Crystal	Space group	System	Functional	Remark	Result
silicon (Si)	-	Se_{Si}–V_{Si} complex	r2SCAN	at or just beyond a band edge in HSE06	double donor level (+1/+2) above Ev -0.12 eV
plutonium hexaboride (PuB6)	Pm-3m	(111)-oriented surface, terminated by 3 B over Pu	r2SCAN	-	tensile surface stress τ averaged over in-plane directions 1.2 N/m
MoNF3	P-1	-	r²SCAN+rVV10	-	Mo–N nearest-neighbor distance 1.67 Å; Mo–F nearest-neighbor distance 1.84 Å
C24H18Cu2I2N4O3	C2	self-localized electron	r²SCAN+rVV10	-	EST 0.19 eV; trap level below the conduction band edge 0.48 eV; distortion energy E_dist 0.29 eV; hopping barrier 0.04 eV